DFT results

A neutral Te-on-Cd antisite defect (next to 2 Se and 2 Te) in orthorhombic ordered Cd0.6Zn0.4Se0.8Te0.2 (Imm2, #44) (30 atoms/cell) was studied in r²SCAN, where its mean outward shift of the defect site's first shell of neighbours equals 0.051 Å and its largest shift of a host atom equals 0.366 Å.
Within PBEsol, hexagonal GeNi3Ta2 (P63/mmc, #194) is found to have a density of states within about 0.4 eV of the Fermi level of 1.206 states/eV per atom.